{"compound": "GaBPSb", "space_group": "Cm", "method": "rev-vdW-DF2", "density of states within about 0.4 eV of the Fermi level [states/eV per atom]": 0.072}
{"compound": "Ge₅Si₅C₂", "space_group": "P1", "system": "neutral carbon vacancy (next to 1 Ge and 3 Si), supercell of 24 atoms", "method": "vdW-DF", "density of states within about 0.4 eV of the Fermi level [states/eV per atom]": 0.188}